First-principles data

diamond cubic Si (space group Fd-3m), Sn on Si's site next to interstitial N, charge 0, spin 1/2, about Cs symmetry, nucleus: Si with 1 N at 1.76 Å and 3 Si at 2.33 to 2.44 Å, 3.05 Å from the atom with the most spin
functional: HSE
remark: sensitive to the k-mesh; the isotropic part lacks core polarization
²⁹Si A-tensor principal component of least magnitude: -42.1 MHz
²⁹Si A-tensor principal component of second-largest magnitude: -42.8 MHz
²⁹Si HF tensor principal value A$_{ii}$ (largest in magnitude): -44.5 MHz